DFT results

ordered Ba0.5Sr0.5Y2O4 in #26; DFT (r2SCAN); mh* (∥ b) 2.6 m0; hole effective mass along a 3.5 m0; hole effective mass along c 3.8 m0
LiK2GeCl5 in #36; hybrid DFT (HSE06); calculated min. direct gap 3.86 eV; calculated band gap including spin-orbit coupling 3.85 eV